Calculated properties

Q: What does LAK ΔSCF on r2SCAN geometries give for a Zn atom (with a share of the trapped electrons; neighbours O at 2.00, 2.04 and 2.13 Å; nearest metal Ga at 2.60 Å; 1.6 Å from the defect) at an O vacancy (charge 0; the missing O was bonded to 1 Ga and 2 Zn; nearest metals Ga at 1.5 Å, Zn at 1.6 Å, Zn at 2.5 Å, Ga at 3.2 Å and Ga at 3.5 Å) in gallium zinc oxide (amorphous, 5 Ga per 1 Zn) (remark: not checked against measurements; a learned potential made the glass)?
A: The core-level Zn 2p binding-energy shift (relative to its element's mean in the defect-free film) is 0.02 eV.

Task: estimate the LAK ΔSCF on r2SCAN geometries result for an O atom (bonded to 2 Hf at 2.05 to 2.30 Å and 2 Zr at 2.10 to 2.46 Å; 2.5 Å from the defect's centre; 4.1 Å into the orthorhombic Hf0.5Zr0.5O2 from the electrode's outer plane that the polarization points away from) at an O vacancy (4.0 Å into the orthorhombic Hf0.5Zr0.5O2 from the electrode's outer plane that the polarization points away from) in a stack of TiN(111)/orthorhombic Hf$_{0.5}$Zr$_{0.5}$O$_2$/TiN(111) stack with 5.6 additional O atoms per nm² (remark: atoms' shifts narrowly missed their lab check; one small model of the interface; the oxide has a head-to-head domain wall).
Answer: core-level O 1s binding-energy shift (relative to the same atom without the defect) -0.06 eV

Task: estimate the r2SCAN+rVV10 result for the etch step (*Si)(*SiH)2Si• + C2F6(g) → (*Si)(*SiH)2SiF + CF3(CF2)(g) (the dangling bond taking F from C2F6) on Si(110), with one H on each top Si atom (1.25 nm² cell) (remark: its k-points omit Γ, so the gap may be too wide).
Answer: highest occupied level of the slab (before the step, relative to vacuum) -5.07 eV, lowest unoccupied level of the slab (before the step, relative to vacuum) -3.87 eV and highest occupied level of the slab (after the step, with any gaseous product gone, relative to vacuum) -5.45 eV

Task: estimate the PBEsol on HSE06 geometries result for C on Si's site next to interstitial C in 4H-SiC [P63mc] (4H polytype, charge -1, spin 1/2, on the quasi-cubic site of Si, about Cs symmetry, nucleus: C with 3 C at 1.43 to 1.54 Å, part of the defect and with the most spin).
Answer: isotropic ¹³C hyperfine coupling a 53.5 MHz, axial ¹³C hyperfine coupling b (A∥ = a + 2b) 49.9 MHz and net spin on the atom (in its Voronoi cell) 0.470 electrons

Task: estimate the HISS result for N at the O site near the SiO$_2$-on-GaN polar-face interfaces (1.2 Å into the amorphous SiO2 from interface 2, the N face, (000-1), of GaN against SiO2, at a site bonded to 2 Si) (remark: one site in one model; one charge is only metastable; includes a wider rearrangement of the stack; not converged with the cell's size; the same calculation in HSE06 missed its lab check).
Answer: transition level above valence band of GaN (+3/+2) -0.55 eV

Q: What does r2SCAN on HSE06 geometries give for Ge on C's site next to O on C's site in C [Fd-3m] (charge -1, spin 1/2, about C1 symmetry, nucleus: C with 3 C at 1.47 to 1.55 Å and 1 Ge at 2.24 Å, 2.94 Å from the atom with the most spin)?
A: The net spin on the atom (in its Voronoi cell) is 0.042 electrons.

Task: estimate the PBEsol at r2SCAN's lattice result for the N$_{\mathrm{Te}}$-V$_{\mathrm{Te}}$ associate in ZnTe (charge +1, Cs symmetry, local vibrational mode: the 3rd highest of 6 found about its light atoms, mainly a stretch of Zn-N) (remark: the structure may be metastable in r2SCAN; further local modes may be missing).
Answer: harmonic wavenumber (64-site cell, one k-point) 461 cm-1

Q: What does DFT-r2SCAN give for an O atom (neighbours Ga at 1.90 Å (which has 4 O), Ga at 2.00 Å (3 O), Ga at 2.02 Å (3 O), In at 2.31 Å (6 O); 2.87 Å from the defect) at an O vacancy holding one H (charge -1; as H on metal; the missing O was bonded to 3 Ga; nearest metals Ga at 2.0 Å, Ga at 2.2 Å, Ga at 2.2 Å, Ga at 3.4 Å and In at 3.5 Å) in indium gallium oxide (amorphous, 1 In per 5 Ga) (remark: such values missed their lab check; a learned potential made the glass; it may ionize in a larger cell; metals trap two of the electrons, and in HSE06 such forms are almost never as stable as charge +1)?
A: The quadrupole coupling C_Q of ¹⁷O is -2.75 MHz and the field-gradient asymmetry η is 0.54.

Q: What does ωB97M-V/C-PCM//B3LYP-D4 give for the aqueous cleavage of the Si-As bond of SiH2(OH)-AsH2 (a cluster model of arsenic-doped silicon) by acid hydrolysis with H3O⁺ (3 further explicit waters, etchant at 1 mol/L, associative path) (remark: this method missed its lab check; probably too high, as the hydronium must stay beside the bond)?
A: The Gibbs energy of the reactant complex relative to the separated reactants (25 °C) is 36.5 kJ/mol, the Gibbs energy of the first transition state relative to the separated reactants (2 H transfers, 25 °C) is 94.6 kJ/mol, the Gibbs energy of the first intermediate relative to the separated reactants (with the bond whole, 25 °C) is 79.7 kJ/mol, the Gibbs energy of the second intermediate relative to the separated reactants (adduct, 25 °C) is 46.4 kJ/mol and the Gibbs energy of the product complex relative to the separated reactants (25 °C) is -17.5 kJ/mol.

Q: What does r2SCAN+rVV10 give for the reaction S-S + CH3OH → S-OCH3 + H-S of one molecule with one S-S bond in amorphous GeS2 (at one 2.05 Å bond picked as typical, with the attacked S bonded to 1 S and 1 Ge, and the leaving S to 1 S and 1 Ge at an angle of 101° to the bond, with the molecule beside it, before it reacts) (remark: a learned potential made the glass)?
A: The distance from the attacked S to the leaving S is 2.06 Å, the distance from the attacked S to the molecule's O is 3.20 Å, the distance from the molecule's O to the transferred H is 0.97 Å and the distance from the leaving S to the transferred H is 3.38 Å.

Task: estimate the B2GP-PLYP-D3(BJ)//ωB97X-D3(BJ) result for the gas-phase dissociative ionization e⁻ + Hf(EtCp)(NMe2) → Hf(EtCp) + NMe2⁺ (rearranged) + 2 e⁻ (remark: not checked against measurements; spin-contaminated).
Answer: thermochemical threshold energy at 0 K 9.71 eV

Task: estimate the optB88-vdW//rev-vdW-DF2 result for Ir(1,5-cyclooctadiene)* + O* → Ir* + cyclo[CH(O)CH$_2$CH$_2$CHCHCH$_2$CH$_2$CH]* on the Ir(100) surface (cod: 1,5-cyclooctadiene) (remark: this method puts whole depositions too far uphill).
Answer: reaction energy (each species adsorbed separately) 1.11 eV

Task: estimate the HSE06 on r2SCAN geometries result for an O atom (bonded to 3 In and 1 Zn; 2.53 Å from the defect) at interstitial H (charge -1; as H on metal; nearest metals In at 1.9 Å, In at 2.0 Å, Zn at 2.7 Å, In at 2.9 Å and In at 3.5 Å) in amorphous In-Zn oxide (In:Zn = 5:1) (remark: such values missed their lab check; a learned potential made the glass; usually not the lowest form at this charge; includes a lasting rearrangement of the glass).
Answer: quadrupole coupling C_Q of ¹⁷O -2.27 MHz

Q: What does r2SCAN+rVV10 give for Au(111) slab, initially bare, with O surface coverage of 13.7 atoms per square nanometre (0.87 nm² cell) (remark: a rebuilt layer, which a real surface needn't reach; from a provisional projection)?
A: The mean ICOHP of the intact back bonds to Au before the modification (surface Au bonded to 2 O of the added atoms) is -0.68 eV and the mean ICOHP of the intact back bonds to Au after the modification (surface Au bonded to 2 O of the added atoms) is -0.53 eV.

Q: What does LAK on r2SCAN geometries give for a Ga atom (bonded to 4 O; 3.42 Å from the defect) at interstitial H (charge -1; as a hydroxyl; nearest metals Ga at 2.4 Å, Ga at 2.7 Å, Ga at 2.7 Å, Zn at 2.7 Å and Zn at 2.7 Å) in amorphous multicomponent oxide with In, Ga and Zn cations in a mole ratio of 1:3:2 (remark: such values missed their lab check; a learned potential made the glass; metals trap two of the electrons, and in HSE06 such forms are almost never as stable as charge +1; includes a lasting rearrangement of the glass; the sign means little, as η is near 1)?
A: The quadrupole coupling C_Q of ⁷¹Ga is -9.0 MHz.

Q: What does r2SCAN+rVV10 on rev-vdW-DF2 geometries give for an ordered monolayer of the amine C18H39N (R-NH2 → RNH2*, R = octadecyl) on pristine GaN(10$\bar{1}$0) (remark: this kind of calculation missed its lab check; at one density or more, protons moved, so the layer isn't quite the equation's product)?
A: The packing density with the lowest energy per molecule (out of 2.43, 3.04 and 4.06) is 3.04 molecules/nm².

Q: What does a mean-field microkinetic model on rev-vdW-DF2 (worse than guessing on published processes) give for tungsten thermal ALD on the W(110) surface by alternating W(C$_6$H$_6$)$_2$ and HCHO pulses (doses: 10 Pa for 2 s then 100 Pa for 10 s, with 5 s purges) (remark: this model missed its lab check; the model has no sink for the precursor's carbon, so any that stays limits growth; saturation is unsure, as dense layers rebuild the surface; no growth of W, with solid C favoured; that may be false, as this functional puts deposition too far uphill)?
A: The net W growth per cycle (100 °C) is 0.00 atoms/nm², the net W growth per cycle (200 °C) is 0.00 atoms/nm², the net W growth per cycle (300 °C) is 0.00 atoms/nm² and the net W growth per cycle (400 °C) is 0.00 atoms/nm².

Task: estimate the r2SCAN-D4//ωB97X-D3(BJ) result for the gas-phase reaction MoCp2 + Si(OH)(CH3)(OSiH3)2 → MoH(OSi(CH3)(OSiH3)2)Cp2 (second reactant: a molecular model of a silanol beside a methyl; surface modeled: a low-k organosilicate) (remark: not checked against measurements).
Answer: reaction enthalpy at 298 K -134.6 kJ/mol

Task: estimate the DFT-r2SCAN result for the Si$_{\mathrm{La}}$-Y$_{\mathrm{La}}$ associate in hexagonal La$_2$O$_3$ [P$\bar{3}$m1, #164] (charge +1, C1 but nearly Cs symmetry).
Answer: mean distance from Si to 4 O neighbours (for the defect's Si) 1.657 Å and net spin moment 0 μB

Q: What does RPBE//rev-vdW-DF2 give for SiCl on Si-terminated Mo$_3$Si(110) with 14.8 F atoms per nm² preadsorbed (1.35 nm² cell) (remark: the same calculation in rev-vdW-DF2 missed its lab check on clean surfaces; the surface itself rearranges; the layer rearranges into a higher form than its reference, and a lower one may exist; the layer has a lower arrangement that the search missed; may include a further rebuilding of the surface)?
A: The formation energy (against SiH4(g), HCl(g) and H2(g)) is -0.02 eV.

Task: estimate the DFT-PBEsol result for monoclinic (P21/c) ZrO2 (clamped to the polar phase's (011) plane at +2% biaxial strain, in its own lowest orientation) (remark: not checked against measurements).
Answer: energy relative to the polar Pca21 film 13.9 meV per formula unit

Task: estimate the RPBE//rev-vdW-DF2 result for the dissociation of adsorbed TiBr into adsorbed Ti and Br on the Al-terminated Al$_3$Ti(110) surface precovered with 5.7 Al(CH$_3$) per nm² (1.4 nm² cell) (remark: the layer rearranges into a lower form than its reference; the layer has a lower arrangement that the search missed; the barrier may be too high, as the path starts above the reactants' lowest state; the saddle has no imaginary mode on a rigid slab; counts from the reactant's rearranged layer; the top may be too high, as its layer is in a higher form than the reactant's; the search may have missed a lower arrangement of the layer).
Answer: activation barrier from the adsorbed reactant 1.68 eV

Task: estimate the DFT-PBEsol result for GaN:Mg,Ge (16.7 and 16.7 cat%, respectively), layered hexagonal structure with the layers fixed flat (stress-free, one quasi-random Ga32Mg8Ge8N48 cell) (remark: not checked against measurements).
Answer: lattice constant a 3.353 Å and lattice constant c 4.581 Å

Q: What does LAK with a full core hole on r2SCAN geometries give for the O atom (of those within 4 Å) whose 1s level changes most at an O vacancy (charge 0) in amorphous multicomponent oxide with In, Ga and Zn cations in a mole ratio of 2:1:2 (remark: such values missed their lab check; a learned potential made the glass; some sites may ionize in a larger cell; some sites include a lasting rearrangement of the glass)?
A: The shift of the centroid of the O K-edge absorption (relative to the same atom without the defect, mean over 27 sites) is -0.01 eV, the shift of the centroid of the O K-edge absorption (relative to the same atom without the defect, lowest of 27 sites) is -0.40 eV, the shift of the centroid of the O K-edge absorption (relative to the same atom without the defect, highest of 27 sites) is 0.44 eV, the scatter (1σ) of the shift of the centroid of the O K-edge absorption (over 27 sites) is 0.19 eV and the shift of the centroid of the O K-edge absorption (relative to the same atom without the defect, mean over the 5 sites where it's bonded to 2 In, 1 Ga and 1 Zn) is -0.13 eV.

Task: estimate the DFT-r2SCAN result for an O atom (bonded to 1 In and 2 Ga; 3.69 Å from the defect) at an O vacancy with one H 4.8 Å away (charge -1; as H on metal; the missing O was bonded to 1 In and 2 Zn; the metals nearest to the vacant site are In at 1.4 Å, Zn at 2.0 Å, Zn at 2.5 Å, Zn at 3.1 Å and Zn at 3.3 Å) in amorphous multicomponent oxide with In, Ga and Zn cations in a mole ratio of 1:1:2 (remark: not checked against measurements; a learned potential made the glass; metals trap two of the electrons, and in HSE06 such forms are almost never as stable as charge +1; without the cell's charged background, about 0.2 eV higher per unit of positive charge; with the core hole its sign may differ).
Answer: initial-state O 1s binding-energy shift (relative to its element's mean in the defect-free film) -0.20 eV and initial-state O 1s binding-energy shift (relative to the same atom without the defect) -0.65 eV

Task: estimate the optB88-vdW//rev-vdW-DF2 result for ZrF2 adsorbed on Al-terminated D023-ZrAl3(110) (remark: the same calculation in rev-vdW-DF2 missed its lab check).
Answer: formation energy (against Zr(s), HF(g) and H2(g)) -4.27 eV

Q: What does HSE06-D3(BJ)//r2SCAN+rVV10 give for the reaction Ta-O-H* + GaMe3 → Ta-O-GaMe2* + CH4 (next cycle's ligand exchange; following O-H* + TaCl5 → O-TaCl4* + HCl and then O-TaCl4* + H2O → O-TaCl3(OH)* + HCl and then O-TaCl3(OH)* + H2O → O-TaCl2(OH)2* + HCl and then O-TaCl2(OH)2* + H2O → O-TaCl(OH)3* + HCl and then O-TaCl(OH)3* + H2O → O-Ta(OH)4* + HCl; the grafted Ta is bonded to one O and one OH of the surface) on hydroxylated α-cristobalite SiO$_2$(101) (single silanols, 4.9 OH/nm²) (1.63 nm² cell) (remark: not checked against measurements; other bonds change too)?
A: The reaction energy (from the separated reactants to the separated products) is -1.68 eV, the reaction energy (from the separated reactants to the adsorbed products, before desorption) is -1.89 eV and the desorption energy of the gaseous product is 0.21 eV.

Task: estimate the r2SCAN+rVV10 with HSE06 band edges result for the Gd$_{\mathrm{Mo}}$ defect in 2H-MoSe$_2$ [P6$_3$/mmc, #194] (remark: the carriers may be the host's own; such peaks were too low in GaN; this method missed its lab check on levels).
Answer: emission peak if radiative (electron capture at charge 0) 1.03 eV

Q: What does r2SCAN+rVV10 on rescaled rev-vdW-DF2 geometries give for Hf in place of one Si atom 2.1 Å below the Sc-terminated ScSi(010) surface (axes c < a < b, Hf relaxes off the site) (remark: the same calculation in rev-vdW-DF2 missed its lab check on pure metals; a host atom moved far off its site; reference state: run without spin, though it may be magnetic)?
A: The segregation energy (from the like site 5.4 Å deep, negative if this site is favored) is -0.71 eV.

Task: estimate the LAK on r2SCAN geometries result for a Ga atom (bonded to 4 O; 3.58 Å from the defect) at interstitial H (charge -1; as H on metal; nearest metals Ga at 1.7 Å, Ga at 1.9 Å, In at 3.3 Å, Ga at 3.4 Å and Ga at 3.4 Å) in amorphous In-Ga oxide (In:Ga = 1:2) (remark: such values missed their lab check; a learned potential made the glass; usually not the lowest form at this charge).
Answer: quadrupole coupling C_Q of ⁷¹Ga 14.1 MHz

Q: What does BEEF-vdW on rev-vdW-DF2 geometries give for an ordered monolayer of the carboxylic acid C7H5F9O2 (R-COOH → RCOO* + ½ H2, R = 1H,1H,2H,2H-perfluorohexyl) on bare Pt(111) (remark: not checked against measurements; a small difference, which magnifies errors)?
A: The reaction energy per added molecule (on going from 2.50 to 3.00 per nm², negative if favourable) is -0.6 eV and the reaction energy per added molecule (on going from 3.00 to 3.75 per nm², negative if favourable) is -0.2 eV.

Task: estimate the DFT-r2SCAN result for cubic ZnS (F-43m) with In/(In+Zn) = 3.12% (8.0×10²⁰ cm⁻³) (periodic array of neutral dopants, at the undoped r2SCAN lattice, no spin-orbit coupling) (remark: not checked against measurements; its carriers are neither clearly free nor bound).
Answer: band velocity relative to the undoped band's (corrected for the array's band folding, conduction band, at the level that one electron per dopant would reach) 0.94, spectral weight kept by the unfolded band (conduction band, at the level that one electron per dopant would reach) 78 %, share of the band on In (conduction band, at the level that one electron per dopant would reach) 3.0 % and share of the band on the replaced atom before doping (conduction band, at the level that one electron per dopant would reach) 1.4 %